Computed values

With r²SCAN+rVV10 with HSE06 band edges, we obtain for Pbam Pb3O4(100) on Fm-3m Mg2Sn(110) a valence band offset (Pb3O4 relative to Mg2Sn) of -2.05 eV and a conduction band offset (Pb3O4 relative to Mg2Sn) of -0.35 eV.
Calculations on a tetragonal CuInSe2(110)/tetragonal AlGaAs2(100) [zincblende (110)] stack with r²SCAN+rVV10 with dielectric-dependent hybrid r²SCAN band edges (remark: not checked against measurements) yield a valence band offset (CuInSe2 relative to AlGaAs2) of -0.02 eV and a conduction band offset (CuInSe2 relative to AlGaAs2) of -1.10 eV.